DFT results

Q: What does HSE06+D3(BJ) give for PtSnS$_{2}$Te$_{2}$ (space group No. 156) (-1% equibiaxial strain in (0001))?
A: The calculated energy band gap is 0.00 eV.

Task: estimate the HSE06 result for Ni$_{3}$Ru$_{3}$Mo$_{2}$NbW$_{3}$ (space group No. 2).
Answer: formation energy 0.01 eV atom⁻¹

Task: estimate the mBEEF result for Mg2CdO3 (space group P-3m1).
Answer: calculated E$_{g}$ (direct) 2.846 eV

Task: estimate the WC result for Li$_{3}$NaSe$_{2}$ (space group No. 115).
Answer: effective mass of electrons 0.27 m_e

Q: What does TASK give for MgGePAs (space group No. 24)?
A: The hole effective mass (harmonic mean over directions) is 0.317 m_e.

Task: estimate the HISS result for ZrRb$_{2}$ClI$_{3}$Br$_{2}$ (space group No. 8) (uniaxially strained by +1% along [001]).
Answer: V/N 40.1 Å³ per atom

Q: What does GAM give for TiSi3C4 (space group P3m1) (+0.8% uniaxial strain along [1-100])?
A: The V/N is 11.0 Å³ per atom.

Q: What does HSE06 give for PtPd$_{5}$ (space group No. 123)?
A: The elastic constant C$_{33}$ is 236.2 GPa, the elastic constant C$_{44}$ is 55.49 GPa, the Poisson's ratio from the Hill-averaged bulk and shear moduli is 0.396, the longitudinal wave speed c$_{L}$ in a polycrystal is 4.293 km s⁻¹, the polycrystalline transverse sound velocity is 1.784 km s⁻¹ and the θ$_{D}$ from the mean sound velocity is 244.1 K.